First-principles data

formula & space group & theory & remark & energy of mixing ΔE$_{mix}$ (reference states: Ca$_{2}$MgRh$_{2}$ and Ca$_{2}$MgCo$_{2}$, both in space group Immm) [meV/atom] \\
\hline
RhCo$_{3}$Mg$_{2}$Ca$_{4}$ & C2 & HISS & doubtful & -37.24 \\